First-principles data

Y5Sn13 [Immm, no. 71]; DFT (r2SCAN); 4d-projected electron count per Y site in the occupied bands 2.3; mean energy of the filled yttrium 4d states measured from the Fermi level -2.30 eV; 5s-projected electron count per Sn site in the occupied bands 1.4; mean energy of the filled tin 5s states measured from the Fermi level -7.24 eV; 5p-projected electron count per Sn site in the occupied bands 2.6; mean energy of the filled tin 5p states measured from the Fermi level -2.84 eV
Ca2Fe2As2N [C2/m, no. 12]; DFT (r2SCAN); 2p-projected electron count per N site in the occupied bands 4.5; centroid of the occupied N 2p PDOS (E_VBM = 0) -3.87 eV
Mn3Ni4Zn [R-3m, no. 166]; DFT (r2SCAN); 3d-projected electron count per Mn site in the occupied bands 5.7; mean energy of the filled manganese 3d states measured from the Fermi level -2.97 eV; 3d-projected electron count per Ni site in the occupied bands 8.8; mean energy of the filled nickel 3d states measured from the Fermi level -2.72 eV; 3d-projected electron count per Zn site in the occupied bands 10; mean energy of the filled zinc 3d states measured from the Fermi level -7.48 eV
Fr3PuO4(OH)2·3H2O [C2/c, no. 15]; r2SCAN+U; 6d-projected electron count per Pu site in the occupied bands 1.7; centroid of the occupied Pu 6d PDOS (E_VBM = 0) -3.07 eV; 5f-projected electron count per Pu site in the occupied bands 4.8; centroid of the occupied Pu 5f PDOS (E_VBM = 0) -1.38 eV; 2p-projected electron count per O site in the occupied bands 4.8; centroid of the occupied O 2p PDOS (E_VBM = 0) -2.51 eV
Pt4BiP [C2/m]; DFT (r2SCAN); 5d-projected electron count per Pt site in the occupied bands 9.0; mean energy of the filled platinum 5d states measured from the Fermi level -3.58 eV; 6s-projected electron count per Bi site in the occupied bands 1.9; mean energy of the filled bismuth 6s states measured from the Fermi level -10.82 eV; 6p-projected electron count per Bi site in the occupied bands 2.8; mean energy of the filled bismuth 6p states measured from the Fermi level -4.24 eV
K4LiNp3O12 [I4/mmm, no. 139]; r2SCAN+U; 2p-projected electron count per O site in the occupied bands 4.6; centroid of the occupied O 2p PDOS (E_VBM = 0) -2.08 eV
C24H38N2O4 [P-1]; r2SCAN+rVV10; 2p-projected electron count per C site in the occupied bands 2.9; centroid of the occupied C 2p PDOS (E_VBM = 0) -4.69 eV; 1s-projected electron count per H site in the occupied bands 0.6; centroid of the occupied H 1s PDOS (E_VBM = 0) -5.03 eV; 2p-projected electron count per O site in the occupied bands 4.7; centroid of the occupied O 2p PDOS (E_VBM = 0) -2.42 eV
skutterudite LaPt4Ge12; DFT (r2SCAN); 5d-projected electron count per La site in the occupied bands 2.1; mean energy of the filled lanthanum 5d states measured from the Fermi level -2.87 eV; 4f-projected electron count per La site in the occupied bands 0.2; mean energy of the filled lanthanum 4f states measured from the Fermi level -1.37 eV; 5d-projected electron count per Pt site in the occupied bands 8.9; mean energy of the filled platinum 5d states measured from the Fermi level -3.86 eV
MgPdCuAu [Pmmm, no. 47]; DFT (r2SCAN); 4d-projected electron count per Pd site in the occupied bands 9.6; mean energy of the filled palladium 4d states measured from the Fermi level -3.15 eV; 3d-projected electron count per Cu site in the occupied bands 9.8; mean energy of the filled copper 3d states measured from the Fermi level -2.73 eV; 5d-projected electron count per Au site in the occupied bands 9.8; mean energy of the filled gold 5d states measured from the Fermi level -5.22 eV
BaTiGe2O7 [C2]; DFT (r2SCAN); 5p-projected electron count per Ba site in the occupied bands 5.9; centroid of the occupied Ba 5p PDOS (E_VBM = 0) -9.77 eV; 3d-projected electron count per Ti site in the occupied bands 1.9; centroid of the occupied Ti 3d PDOS (E_VBM = 0) -3.07 eV; 4s-projected electron count per Ge site in the occupied bands 0.5; centroid of the occupied Ge 4s PDOS (E_VBM = 0) -7.18 eV
Sc2CoP [P2_1/m, no. 11]; DFT (r2SCAN); 3d-projected electron count per Sc site in the occupied bands 1.9; mean energy of the filled scandium 3d states measured from the Fermi level -2.00 eV; 3d-projected electron count per Co site in the occupied bands 8.0; mean energy of the filled cobalt 3d states measured from the Fermi level -1.42 eV; 3p-projected electron count per P site in the occupied bands 4.1; mean energy of the filled phosphorus 3p states measured from the Fermi level -4.02 eV
Zr3NiRu2 [P4/mmm, no. 123]; DFT (r2SCAN); 4d-projected electron count per Zr site in the occupied bands 3.0; mean energy of the filled zirconium 4d states measured from the Fermi level -2.77 eV; 3d-projected electron count per Ni site in the occupied bands 8.7; mean energy of the filled nickel 3d states measured from the Fermi level -2.55 eV; 4d-projected electron count per Ru site in the occupied bands 7.4; mean energy of the filled ruthenium 4d states measured from the Fermi level -2.81 eV